tetragonal LiPdAu (space group P-4m2) ((2+2) SL) was studied in PET-MAD-S 1.6 (machine-learned potential), where its Hill-averaged shear modulus GH equals 38.66 GPa, its isotropic Young's modulus in the Voigt–Reuss–Hill (VRH) scheme equals 101.5 GPa, its Hill-averaged Poisson ratio equals 0.313, its aggregate compressional wave velocity VP equals 3.850 km s⁻¹, its speed of sound (shear waves, polycrystal) equals 2.008 km s⁻¹ and its Debye temperature (elastic) equals 255.6 K.
YScN2 (space group P4/mmm) (1 + 1 superlattice) was studied in WC, where its Hill-averaged shear modulus GH equals 140.3 GPa, its isotropic Young's modulus in the Voigt–Reuss–Hill (VRH) scheme equals 336.4 GPa, its Hill-averaged Poisson ratio equals 0.199, its aggregate compressional wave velocity VP equals 8.460 km s⁻¹, its speed of sound (shear waves, polycrystal) equals 5.187 km s⁻¹ and its Debye temperature (elastic) equals 727.1 K.